First-principles data

| crystal | case | functional | Si-Si distance at the transition state (a bond that the reaction forms) [Å] | Si-Cl distance at the transition state (a bond that the reaction forms) [Å] | Si-Cl distance at the transition state (a bond that the reaction breaks) [Å] | lower bound on the transition state's imaginary frequency [cm-1] |
|---|---|---|---|---|---|---|
| Cl/Si(001)-(2×1) with rebonded SB-type steps | reaction SiCl2(g) + Cl* → SiCl3* (insertion in a surface bond) at a surface Si atom that is rebonded to a step, 4.73 nm² cell | r²SCAN+rVV10 | 2.63 | 2.35 | 2.33 | 151 |